Simulation summary

Calculations on the gas-phase reaction CoCp(CO) + HOSiH2OSiH2OH → CoH(OSiH2OSiH2OH)Cp(CO) (second reactant: a molecular model of a pair of neighbouring silanols; surface modeled: silica) with PW6B95-D3(BJ)//ωB97X-D3(BJ) (remark: not checked against measurements; a proton relay through the neighboring OH wasn't searched, and can be far lower) yield a H(TS) − H(separated reactants) at 298 K on the singlet (S = 0) surface of 83.5 kJ/mol. Calculations on the gas-phase reaction AsH2(NH2) → AsH + NH3 with ωB97M(2)//PBE0-D3(BJ) (remark: not checked against measurements; the products need a change of spin) yield an enthalpy of activation, ΔH‡, at T = 298 K for one step of 201.2 kJ/mol. With PBE0-D3(BJ)//ωB97X-D3(BJ), we obtain for the abstraction Si2H6(g) + H(g) → SiH3SiH2(g) + H2(g) (remark: the same calculation in ωB97M-V missed its lab check on activation energies) a Δ‡H at 298 K (doublet PES, referenced to separated reactants) of -1.2 kJ/mol. Calculations on the abstraction reaction IrCl3 + CH3 → IrCl2 + CH3Cl in the gas phase with PBE0-D3(BJ)//ωB97X-D3(BJ) (remark: the same calculation in ωB97M-V missed its lab check on activation energies; strong spin-orbit coupling is left out) yield a transition-state enthalpy relative to the free reactants at 298 K for the quartet pathway of -1.0 kJ/mol. Calculations on the gas-phase reaction BiH2(SMe) → BiH + MeSH with ωB97M(2)//PBE0-D3(BJ) (remark: not checked against measurements; the products need a change of spin) yield an enthalpy of activation, ΔH‡, at T = 298 K for one step of 119.2 kJ/mol. With ωB97M-V//ωB97X-D3(BJ), we obtain for the exchange reaction CrO2Cl2(g) + AlH3(g) → CrH(O)2Cl(g) + AlH2Cl(g) (remark: not checked against measurements) a H(TS) − H(separated reactants) at 298 K on the singlet (S = 0) surface of -15.8 kJ/mol. With r²SCAN-D4//PBE0-D3(BJ), we obtain for the gas-phase reaction Ge(dmap)2 + H2O → Ge(OH)(dmap) + Hdmap (dmap: 1-dimethylamino-2-propoxo) (remark: not checked against measurements; the barrier from the reactants' complex may be much higher) a one-step barrier height in enthalpy at 298 K with respect to the free reactants of 44.7 kJ/mol. Calculations on the exchange reaction Co(CH2CHCH2)(CO)3(g) + SiH2Cl2(g) → CoCl(CO)3(g) + SiH2ClCH2CHCH2(g) with ωB97M-V//ωB97X-D3(BJ) (remark: not checked against measurements) yield a ΔH‡ (298 K, triplet path, vs. separated reactants) of 107.6 kJ/mol. With PBE0-D3(BJ), we obtain for the gas-phase reaction Ge(NEt2)2 → Ge(NHEt)(NEt2) + C2H4 (remark: not checked against measurements) an enthalpy of activation, ΔH‡, at T = 298 K for one step of 259.6 kJ/mol and a ΔS‡ (298 K, 1 bar), one step of -1 J/(mol K). With r²SCAN-D4//PBE0-D3(BJ), we obtain for the gas-phase reaction B(NiPr2)3 → B(NHiPr)(NiPr2)2 + propene (remark: not checked against measurements) an enthalpy of activation, ΔH‡, at T = 298 K for one step of 279.5 kJ/mol. With PW6B95-D3(BJ)//ωB97X-D3(BJ), we obtain for the gas-phase reaction Mo(N(CH3)2)4 + cyclo[CH2SiH2CH2SiH2] → Mo(CH2SiH2CH2SiH2N(CH3)2)(N(CH3)2)3 (second reactant: a molecular model of a carbosilane ring of two Si; surface modeled: a low-k organosilicate) (remark: not checked against measurements; another of the model's groups binds in the highest saddle, which may lie too low) a H(TS) − H(separated reactants) at 298 K on the singlet (S = 0) surface of 36.8 kJ/mol. Calculations on the gas-phase reaction SrCp2 + NH3 → SrCp(NH2) + CpH with PBE0-D3(BJ)//ωB97M-V (remark: not checked against measurements; the saddle lies below the separated products; the barrier from the reactants' complex may be much higher) yield a one-step barrier height in enthalpy at 298 K with respect to the free reactants of 85.0 kJ/mol. With CCSD(T)//PBE0-D3(BJ), we obtain for the gas-phase reaction Rh(C5Me5)(chd) + H2 → RhH(chd) + C5Me5H (chd: 1,3-cyclohexadiene) (remark: not checked against measurements; the saddle lies below the separated products; oxidative addition wasn't searched) a one-step barrier height in enthalpy at 298 K with respect to the free reactants of 190.1 kJ/mol. Calculations on the gas-phase reaction PH2(tBu) + H2O → PH2(OH) + isobutane with ωB97M-V//PBE0-D3(BJ) (remark: not checked against measurements; the barrier from the reactants' complex may be much higher) yield a one-step barrier height in enthalpy at 298 K with respect to the free reactants of 297.7 kJ/mol, an activation Gibbs energy ΔG‡ at 298 K and 1 bar for a single step, with separated reactants as the zero of energy of 341 kJ/mol, an activation Gibbs energy ΔG‡ at 500 K and 1 bar for a single step, with separated reactants as the zero of energy of 371 kJ/mol and an activation Gibbs energy ΔG‡ at 700 K and 1 bar for a single step, with separated reactants as the zero of energy of 401 kJ/mol. With PBE0-D3(BJ)//ωB97X-D3(BJ), we obtain for the gas-phase abstraction ZnCl2 + SiH3 → ZnCl + SiH3Cl (remark: the same calculation in ωB97M-V missed its lab check on activation energies) a Δ‡H at 298 K (doublet PES, referenced to separated reactants) of -3.0 kJ/mol. Calculations on the gas-phase reaction Zr(MeCp)2Me(OMe) + H2O → Zr(MeCp)Me(OH)(OMe) + MeCpH with PBE0-D3(BJ) (remark: not checked against measurements; the barrier from the reactants' complex may be much higher) yield a one-step barrier height in enthalpy at 298 K with respect to the free reactants of 77.7 kJ/mol and an entropic term ΔS‡ of the one-step barrier at 298 K and 1 bar, measured from separated reactants of -148 J/(mol K). Calculations on the gas-phase reaction HfCpCl3 + Si(OH)3(Si(OH)3) → Hf(Si(OH)3)CpCl2 + SiCl(OH)3 (second reactant: a molecular model of an oxygen vacancy, which is an Si-Si bond; surface modeled: silica) with r²SCAN-D4//ωB97X-D3(BJ) (remark: not checked against measurements; the saddle lies below the separated products; another of the model's groups binds in the highest saddle, which may lie too low; a far lower saddle may exist) yield a H(TS) − H(separated reactants) at 298 K on the singlet (S = 0) surface of 41.7 kJ/mol. With ωB97M-V//PBE0-D3(BJ), we obtain for the gas-phase reaction ZrCp(NMe2)3 + HF → ZrCpF(NMe2)2 + HNMe2 (remark: not checked against measurements; the reactants first form a complex; the barrier from the reactants' complex may be much higher) a one-step barrier height in enthalpy at 298 K with respect to the free reactants of -54.7 kJ/mol, an activation Gibbs energy ΔG‡ at 298 K and 1 bar for a single step, with separated reactants as the zero of energy of -6 kJ/mol, an activation Gibbs energy ΔG‡ at 500 K and 1 bar for a single step, with separated reactants as the zero of energy of 27 kJ/mol and an activation Gibbs energy ΔG‡ at 700 K and 1 bar for a single step, with separated reactants as the zero of energy of 60 kJ/mol. Calculations on the gas-phase reaction Si(NHEt)(NMe2)3 → Si(NH2)(NMe2)3 + C2H4 with ωB97M-V//PBE0-D3(BJ) (remark: not checked against measurements) yield an enthalpy of activation, ΔH‡, at T = 298 K for one step of 288.7 kJ/mol, a ΔG‡ (298 K, 1 bar), one step of 289 kJ/mol, a ΔG‡ (500 K, 1 bar), one step of 289 kJ/mol and a ΔG‡ (700 K, 1 bar), one step of 289 kJ/mol. Calculations on the gas-phase protolysis Ru(EtCp)(dmpd) + CH3OH → Ru(CH3O)(dmpd) + EtCpH (EtCpH: 1-ethylcyclopentadiene, dmpd: 2,4-dimethylpentadienyl) with ωB97M-V//ωB97X-D3(BJ) (remark: this method missed its lab check on activation energies; the saddle lies below the separated products) yield a H(TS) − H(separated reactants) at 298 K on the singlet (S = 0) surface of 167.6 kJ/mol. Calculations on the gas-phase ligand exchange Mo((CH3)3CN)2(N(CH3)2)2 + Si2H6 → MoH((CH3)3CN)2(N(CH3)2) + CH3N(CH3)SiH2SiH3 with ωB97M-V//ωB97X-D3(BJ) (remark: not checked against measurements) yield a H(TS) − H(separated reactants) at 298 K on the singlet (S = 0) surface of 39.2 kJ/mol. Calculations on the formation of MoCl4 and CO2 from MoOCl4 and CO by gas-phase O-atom transfer with ωB97M-V//ωB97X-D3(BJ) (remark: this method missed its lab check on activation energies; a far lower saddle may exist) yield a H(TS) − H(separated reactants) at 298 K on the singlet (S = 0) surface of 163.5 kJ/mol. With PW6B95-D3(BJ)//ωB97X-D3(BJ), we obtain for the gas-phase protolysis Ru(EtCp)2 + HCl → Ru(EtCp)Cl + EtCpH (EtCpH: 1-ethylcyclopentadiene) (remark: the same calculation in ωB97M-V missed its lab check on activation energies; the saddle lies below the separated products) a H(TS) − H(separated reactants) at 298 K on the singlet (S = 0) surface of 125.0 kJ/mol. With PW6B95-D3(BJ)//ωB97X-D3(BJ), we obtain for the gas-phase oxidative addition Ir(MeCp) + H2O → IrH(MeCp)(OH) (remark: the same calculation in ωB97M-V missed its lab check on activation energies; strong spin-orbit coupling is left out) a ΔH‡ (298 K, triplet path, vs. separated reactants) of -32.1 kJ/mol. Calculations on the reaction of TiCl4 with SiH2Cl2 to form Ti(SiHCl2)Cl3 and HCl in the gas phase with PBE0-D3(BJ)//ωB97X-D3(BJ) (remark: not checked against measurements) yield a H(TS) − H(separated reactants) at 298 K on the singlet (S = 0) surface of 171.3 kJ/mol. Calculations on the gas-phase addition MoO2I2 + H2 → Mo(OH)2I2 with CCSD(T)//ωB97X-D3(BJ) (remark: not checked against measurements; its basis overbinds saddles with such heavy atoms, so the barrier is probably too low) yield a H(TS) − H(separated reactants) at 298 K on the singlet (S = 0) surface of 211.6 kJ/mol. With r²SCAN-D4//ωB97X-D3(BJ), we obtain for the gas-phase protolysis Al(CH3)2Cl + HCOOH → Al(HCOO)(CH3)2 + HCl (remark: the same calculation in ωB97M-V missed its lab check on activation energies) a H(TS) − H(separated reactants) at 298 K on the singlet (S = 0) surface of -22.8 kJ/mol. Calculations on the gas-phase ligand exchange ZrCl4 + Si2H6 → ZrHCl3 + SiH3SiH2Cl with PBE0-D3(BJ)//ωB97X-D3(BJ) (remark: not checked against measurements; the saddle lies below the separated products) yield a H(TS) − H(separated reactants) at 298 K on the singlet (S = 0) surface of 100.3 kJ/mol. With r²SCAN-D4//ωB97X-D3(BJ), we obtain for the gas-phase reaction CH3CH2SH + SiCl(OSiH3)3 → HCl + Si(OSiH3)3(SCH2CH3) (second reactant: a molecular model of a chloride; surface modeled: silica) (remark: not checked against measurements) a H(TS) − H(separated reactants) at 298 K on the singlet (S = 0) surface of 92.5 kJ/mol. With r²SCAN-D4//PBE0-D3(BJ), we obtain for the gas-phase reaction Al(CH3CH(CH2)CH3)F2 → Al(CH3)F2 + CH3CHCH2 (remark: the same calculation in ωB97M-V missed its lab check on main-group barriers) a ΔH‡ at 298 K for one step of 129.0 kJ/mol. With CCSD(T)//PBE0-D3(BJ), we obtain for the gas-phase reaction AlH2(NEt2) → AlH3 + EtN=CHMe (remark: not checked against measurements; the saddle lies below the separated products) an enthalpy of activation, ΔH‡, at T = 298 K for one step of 142.2 kJ/mol. Calculations on the gas-phase reaction CoF2 + SiH4 → CoHF + SiH3F with CCSD(T)//PBE0-D3(BJ) (remark: not checked against measurements; the program warned about an electronic state; oxidative addition wasn't searched) yield a one-step barrier height in enthalpy at 298 K with respect to the free reactants of -3.7 kJ/mol.